## Sr4SbAsO (space group #107)
HSE06 results
calculated least direct gap: 1.80 eV
calculated band gap with spin-orbit coupling: 1.59 eV
calculated least direct gap with spin-orbit coupling: 1.64 eV

## ordered Na0.5Li0.5BaCl3 (space group #14)
r²SCAN+rVV10 results
calculated least direct gap: 6.39 eV

## Sr3MgRh2O9 (space group #164)
HSE06 results
calculated least direct gap: 0.88 eV

## Nd3EuO4Cl4 (space group #25)
r2SCAN results
remark: 4f levels left out
calculated least direct gap: 0.43 eV

## Li3TaSeS3 (space group R3m)
HSE06 results
calculated least direct gap: 4.25 eV
calculated band gap with spin-orbit coupling: 3.90 eV
calculated least direct gap with spin-orbit coupling: 4.20 eV

## C18H32CuN2O16 (space group P-1)
HSE06 results
calculated least direct gap: 4.48 eV

## CaAsP2 (space group #2)
GW (G₀W₀@HSE06) results
calculated least direct gap: 0.56 eV
quasiparticle weight at valence top: 0.76
quasiparticle weight at conduction bottom: 0.77

## RbBiSiS4 (space group #14)
r²SCAN+rVV10 results
calculated least direct gap: 2.37 eV
calculated band gap with spin-orbit coupling: 1.83 eV

## lanthanum sulfobromide (LaSBr) (space group #14)
HSE06 results
calculated least direct gap: 3.71 eV
calculated band gap with spin-orbit coupling: 3.64 eV

## Al2SiO5 (space group #58)
HSE06 results
calculated least direct gap: 6.83 eV
calculated band gap with spin-orbit coupling: 6.83 eV
measured: band gap = 9.2 eV (andalusite, 300 K, normal-incidence specular reflectance)

## BeSc6Br10 (space group #2)
r²SCAN+rVV10 results
calculated least direct gap: 0.21 eV

## C13H15CuN3O6S (space group #2)
r²SCAN+rVV10 results
calculated least direct gap: 2.01 eV

## SnVO4 (space group Cmmm)
HSE06 results
calculated least direct gap: 2.84 eV
calculated band gap with spin-orbit coupling: 2.74 eV

## CoMn2S4 (space group #74)
HSE06 results
calculated least direct gap: 0.61 eV

## MnInAlS4 (space group I-4)
HSE06 results
calculated least direct gap: 3.28 eV

## Na4LiOsO6 (space group #12)
HSE06 results
calculated least direct gap: 1.63 eV

## CuMn5(PO4)6 (space group #1)
HSE06 results
calculated least direct gap: 0.95 eV

## ordered Cs1.5Rb0.5AgAs (space group #6)
HSE06 results
calculated least direct gap: 1.61 eV
calculated band gap with spin-orbit coupling: 1.61 eV

## CsHg2Br5 (space group P21/m)
HSE06 results
calculated least direct gap: 3.03 eV
calculated band gap with spin-orbit coupling: 2.89 eV
calculated least direct gap with spin-orbit coupling: 2.89 eV

## Li5TaO5 (space group #12)
GW (G₀W₀@r²SCAN) results
calculated least direct gap: 6.60 eV
quasiparticle weight at valence top: 0.77
quasiparticle weight at conduction bottom: 0.81
calculated band gap with spin-orbit coupling: 6.33 eV
calculated least direct gap with spin-orbit coupling: 6.50 eV

## C14H14N4O6 (space group #2)
HSE06 results
calculated least direct gap: 3.25 eV
calculated band gap with spin-orbit coupling: 3.21 eV

## tribarium tungstate (Ba3WO6) (space group #1)
HSE06 results
calculated least direct gap: 4.36 eV
calculated band gap with spin-orbit coupling: 4.33 eV
calculated least direct gap with spin-orbit coupling: 4.33 eV

## Na2LiTlCl4 (space group #63)
HSE06 results
calculated least direct gap: 5.60 eV
calculated band gap with spin-orbit coupling: 4.90 eV
calculated least direct gap with spin-orbit coupling: 5.22 eV

## GdTmCu2O4 (space group #164)
HSE06 results
remark: 4f levels left out
calculated least direct gap: 4.05 eV

## Cs2KLaBr6 (space group #14)
HSE06 results
calculated least direct gap: 5.86 eV
calculated band gap with spin-orbit coupling: 5.69 eV
calculated least direct gap with spin-orbit coupling: 5.69 eV

## C11H11IN2O2 (space group P-1)
HSE06 results
calculated least direct gap: 2.74 eV
calculated band gap with spin-orbit coupling: 2.67 eV
calculated least direct gap with spin-orbit coupling: 2.72 eV

## Na2PbRhF8 (space group #10)
HSE06 results
calculated least direct gap: 1.63 eV

## GeO2N (space group #6)
r²SCAN+rVV10 results
calculated least direct gap: 4.16 eV

## KReCl6 (space group F-43m)
HSE06 results
calculated least direct gap: 1.16 eV

## Ag3PSe4 (space group #31)
GW (G₀W₀@r²SCAN) results
calculated least direct gap: 1.61 eV
quasiparticle weight at valence top: 0.76
quasiparticle weight at conduction bottom: 0.78
calculated band gap with spin-orbit coupling: 1.44 eV
calculated least direct gap with spin-orbit coupling: 1.61 eV

## Bi3In5S12 (space group #12)
r2SCAN results
calculated least direct gap: 1.73 eV
calculated band gap with spin-orbit coupling: 1.53 eV

## KBiIn2Cl6 (space group R3)
HSE06 results
calculated least direct gap: 3.47 eV
calculated band gap with spin-orbit coupling: 2.86 eV
calculated least direct gap with spin-orbit coupling: 2.86 eV